DFT results

According to DFT-r2SCAN, an O atom (bonded to 2 In and 1 Ga; 2.62 Å from the defect) at interstitial H (charge -1; as H on metal; nearest metals In at 1.8 Å, Zn at 2.0 Å, In at 2.2 Å, In at 2.7 Å and Zn at 2.8 Å) in amorphous InGaZnO₄ (a-InGaZnO₄) (remark: not checked against measurements; a learned potential made the glass; usually not the lowest form at this charge; without the cell's charged background, about 0.2 eV higher per unit of positive charge; with the core hole its sign may differ) has an initial-state chemical shift of the O 1s binding energy from its mean in the defect-free film of -0.13 eV and a defect-induced initial-state shift in the O 1s binding energy of the same atom of -0.11 eV.